DFT results

H-decorated N_Si near the (001) Si–Si4O5N2 interface, 3.9 Å into the Si from interface 1
functional: DFT-r2SCAN
remark: one site in one model; shallow levels aren't counted
thermodynamically stable charge state across the entire band gap of Si: 0.00 e

cation-codoped polar orthorhombic ZrO2 containing Mg (3.12% of cation sites) and Nb (6.25% of cation sites), stress-free, one quasi-random Zr29Nb2MgO64 cell, uniform polarization reversal through the tetragonal structure
functional: r2SCAN+rVV10
remark: this method missed its lab check; real films switch at far lower fields
forward-switching intrinsic E_c, from the steepest gradient of the energy–polarization path: 9.1 MV/cm
ideal coercive field from the steepest point of the switching energy profile, backward: 9.5 MV/cm

Si4O5N2 (amorphous), reaction Si-O + HCl → Si-Cl + H-O of one molecule with one Si-O bond, at one 1.61 Å bond picked as typical, with the attacked Si bonded to 2 O and 2 N, and the leaving O to 2 Si at an angle of 167° to the bond, with the molecule beside it, before it reacts
functional: r2SCAN+rVV10
remark: a learned potential made the glass
Si–O distance for the scissile bond (attacked to departing atom): 1.61 Å
d(Si–Cl) between the attacked atom and the Cl from the molecule: 3.14 Å
interatomic distance between the reacting molecule's Cl and the migrating H: 1.29 Å
internuclear distance r from the migrating H to the leaving-group O: 4.09 Å

one adsorbed Os atom on the bare (10-10) surface of AlN
functional: r2SCAN+rVV10
remark: this method missed its lab check on barriers; assumes that the spin changes freely along the path; functionals disagree on its spin
lowest hopping diffusion barrier: 0.260 eV
adatom migration barrier for hopping in the second most favourable direction: 1.294 eV

amorphous InGaO_x (In/Ga = 1/5), Ga atom (bonded to 4 O; 2.72 Å from the defect) at interstitial H (charge +1; as a hydroxyl; nearest metals Ga at 2.3 Å, In at 2.6 Å, Ga at 2.7 Å, In at 2.9 Å and In at 2.9 Å)
functional: LAK on r2SCAN geometries
remark: such values missed their lab check; a learned potential made the glass; the sign means little, as η is near 1
⁷¹Ga QCC (C_Q): -23.3 MHz

β-silicon nitride, interstitial Ag atom (Ag_i), charge -2, spin 1/2, about Cs symmetry, nucleus: Si with 4 N at 1.67 to 1.74 Å, 5.55 Å from the atom with the most spin
functional: DFT-HSE06
remark: this charge is never the stable one
spin-up minus spin-down electron count in the atom's Voronoi cell: 0.003 electrons
l = 0 projected spin population in the atom's PAW sphere: 0.001 electrons
p-orbital spin population in the atom's PAW sphere: 0.002 electrons

amorphous GaZnO_x (Ga/Zn = 5/1), O atom (bonded to 3 Ga at 1.80 to 1.88 Å), defect-free, quenched sample 4
functional: HSE06 on r2SCAN geometries
remark: such values missed their lab check; a learned potential made the glass
¹⁷O quadrupolar coupling constant C_Q: 4.79 MHz

C on Si's site with added H near the interface of pseudomorphic Si0.75Ge0.25 on Si(001), 3.4 Å into the Si from interface 1
functional: DFT-r2SCAN
remark: one site in one model; one charge is only metastable; the same calculation in HSE06 missed its lab check
defect transition level (+1/0) above E_V of Si0.75Ge0.25: -0.25 eV
defect transition level (0/-1) above E_V of Si0.75Ge0.25: 0.53 eV

monoclinic HfO2(010) between Mo(110) electrodes, O atom (bonded to 3 Hf at 2.06 to 2.08 Å; 2.5 Å from the defect's centre; 3.5 Å into the monoclinic HfO2(010) from the electrode's outer plane) at an O vacancy (4.0 Å into the monoclinic HfO2(010) from the electrode's outer plane) in a stack
functional: LAK ΔSCF on r2SCAN geometries
remark: atoms' shifts narrowly missed their lab check; one small model of the interface; the oxide's binding energies are probably too high
O 1s core-electron binding energy (CEBE) from the Fermi level, with one-line calibration to experiment: 530.87 eV

Ti [P63/mmc], Cl migration by the interstitial mechanism, in the fastest direction, within the (001) plane, under 1 bar each of HCl and H2, as if the solution stayed dilute and no compound formed
functional: RPBE + harmonic transition-state theory on rescaled r2SCAN geometries and vibrations
remark: not checked against measurements
base-10 logarithm of the permeability in atoms per meter per second at 100 °C: -10.9
base-10 logarithm of the permeability in atoms per meter per second at 400 °C: 1.5
base-10 logarithm of the permeability in atoms per meter per second at 800 °C: 7.4

Cu [Fm-3m], cleavage through a sheet of interstitial B in the (100) plane, 3.92 B per nm² or 1 per 4 primitive cells of the plane, neutral cell, cut between atomic planes 1.79 Å apart
functional: r2SCAN+rVV10 on r2SCAN geometries
remark: not checked against measurements
relaxed ΔW_sep per B atom (bulk-to-surface E_seg, negative if embrittling): -0.92 eV
relative shift of the relaxed separation work from the pure-crystal value: -14.2 %
ideal work of separation to form two relaxed surfaces: 3.49 J m-2

protonolysis channel of the gas-phase TaBr5 + CH3CH(CH3)OH reaction leading to Ta(CH3CH(CH3)O)Br4 + HBr
functional: transition-state theory with Eckart tunneling on PW6B95-D3(BJ)//ωB97X-D3(BJ)
remark: the same calculation in ωB97M-V missed its lab check on rates; overstated, as the saddle lies below the reactants
decadic logarithm of the reaction rate constant in cm³ per molecule per second at 100 °C in the high-pressure limit: -13.8
decadic logarithm of the reaction rate constant in cm³ per molecule per second at 200 °C in the high-pressure limit: -14.2
decadic logarithm of the reaction rate constant in cm³ per molecule per second at 300 °C in the high-pressure limit: -14.4
decadic logarithm of the reaction rate constant in cm³ per molecule per second at 400 °C in the high-pressure limit: -14.5

pristine NiSi(010) in the Pnma setting with b as the smallest lattice parameter, surface Ni atom (bonded to 4 Si, and to C and Zn of the adsorbate; 0.3 Å above the adsorbate-free surface's top heavy atom) beside intact adsorbed ZnEt2, coverage 0.44 per nm²
functional: PBEsol ΔSCF on r2SCAN+rVV10 geometries
remark: its lab check passed, but had no case like this; the thin slab distorts; the surface is metastable, as it has a lower form; at best metastable, as a reacted form is lower
Ni 2p3/2 BE shift from the substrate signal: -0.61 eV

V_O + F near the interface of amorphous SiO2 on beta-Ga2O3(-201), 1.0 Å into the β-Ga2O3 from interface 1
functional: DFT-HSE06
remark: one site in one model; not checked against measurements
energy gain on capture of a free F atom (positive if bound) without change of the charge state +1: 6.20 eV
energy gain on capture of a free F atom (positive if bound) without change of the charge state 0: 4.33 eV
binding energy (positive if bound) relative to a free F atom (Fermi level at the VBM of β-Ga2O3): 3.56 eV
binding energy (positive if bound) relative to a free F atom (Fermi level at mid-gap of β-Ga2O3): 5.66 eV
binding energy (positive if bound) relative to a free F atom (Fermi level at the CBM of β-Ga2O3): 4.33 eV

clean Ir(111), reaction CoCp2 → Co(C5H5)* + C5H5* (dissociative adsorption), 1.02 nm² cell
functional: RPBE//r2SCAN+rVV10
remark: r2SCAN+rVV10 missed its lab check on barriers; a higher saddle may lie on the way; the saddle covers only a later part of the step; the saddle may be that of another motion
activation energy from the adsorbed state: 1.46 eV
energy of the transition state above the separated reactants: 1.04 eV

first transition state in aqueous cleavage of the Si-Ge bond of Si(OH)3-GeH3 (cluster model of SiGe) by HF2⁻ with NH4⁺, 3 further explicit waters, etchant at 1 mol/L, its parts already together, associative path; at this point: Si-F forms
functional: B3LYP-D4/C-PCM
Si–Ge distance to the leaving group: 2.379 Å
magnitude of the imaginary vibrational frequency: 117 cm⁻¹
r(Si–F, forming): 2.269 Å
angle of the bond being formed to the leaving-group bond: 80 deg